DFT results

We ran r2SCAN on Zr3AlC2 MAX phase and found that its density ρ is 5.61 g cm⁻³, its ΔE vs. competing phases is 18 meV per atom, its cohesive energy is 6.84 eV per atom and its total DOS at the Fermi energy is 0.26 per eV per atom. Experiment gives it a density of 5.77 g/cm³ (theoretical density from lattice parameters).

We ran r2SCAN on tetragonal Ti4MoCo3 (P4/mmm, No. 123) and found that its maximum on-site magnetic moment is 1.32 μ_B, its magnetic polarization J is 0.14 T, its magnitude of the spin polarization at the Fermi level is 47 % and its energy of the lowest non-ferromagnetic order relative to the ferromagnetic state is 32 meV per magnetic atom.

When monoclinic hexaindium heptasulfide (P21/m, No. 11) is calculated with r2SCAN+rVV10, the lattice thermal conductivity κa at 300 K from r2SCAN BTE calculations is 0.70 W m-1 K-1, the κL along b at 300 K (r2SCAN, phonon BTE) is 1.28 W m-1 K-1, the c-axis phonon thermal conductivity κph at T = 300 K (Boltzmann transport equation, r²SCAN meta-GGA) is 0.55 W m-1 K-1, the phonon mean free path at 50% cumulative lattice thermal conductivity at 300 K (BTE, r2SCAN) is 5.1 nm, the lattice contribution to the thermal conductivity at 300 K (directional average, single isotope per element, r2SCAN + BTE) is 0.85 W m-1 K-1 and the Γ_4ph/Γ_total of heat-carrying phonons at 300 K (r2SCAN, BTE) is 13.7 %.

We ran HSE06 on monoclinic SbB3O6 (C2, No. 5) and found that its computed electronic band gap is 5.23 eV.

When cubic IrBi3 (Im-3, No. 204) is calculated with r2SCAN, the density ρ is 11.82 g cm⁻³, the ΔE vs. competing phases is -20 meV per atom, the cohesive energy is 3.54 eV per atom and the total DOS at the Fermi energy is 0.05 per eV per atom.

When BaSi6N8 (Imm2) is calculated with Boltzmann equation in r2SCAN, the ratio of coherence conductivity κc to total lattice thermal conductivity κL at 300 K (BTE with the r2SCAN functional) is 1.38 % and the mean ratio of phonon line width to phonon frequency at 300 K (DFT-BTE, r2SCAN) is 0.50 %.

When rhombohedral Ge5Te6 (R-3m, No. 166) is calculated with HSE06, the cell volume per atom is 27.6 Å³/atom.

When ZnBeS2 (R3m) is calculated with HSE06+D3, the net magnetic moment μ is 0.00 μB per atom.